Within DFT (PBEsol), the (010) surface of Pd5Se (space group C2/m) (8.7 Å film) is found to have an average DOS within approximately ±0.2 eV of the Fermi level of 0.938 states/eV per atom.
The (100) surface of CaAg2Ge2 (space group I4/mmm) (8.6 Å film) was studied in r2SCAN meta-GGA, where its mean nearest-neighbour (NN) spacing equals 2.625 Å, its z$_{max}$ − z$_{min}$ of the slab's atomic positions equals 6.776 Å and its shortest interatomic distance equals 2.367 Å.